Computed values

Q: What does r2SCAN give for AuCu3-type Ga₃Sc?
A: The electron mean free path (EMFP) at 300 K is 8.067 nm.

Task: estimate the PBEsol result for B2 CuPd.
Answer: electron mean free path (EMFP) at 300 K 27.39 nm

Task: estimate the r2SCAN result for ZrNbMo2 [Fm-3m].
Answer: electron mean free path (EMFP) at 300 K 4.777 nm

Task: estimate the PBEsol result for hexagonal magnesium diboride (+1.6% uniaxial strain along [0001]).
Answer: electron mean free path (EMFP) at 300 K 18.48 nm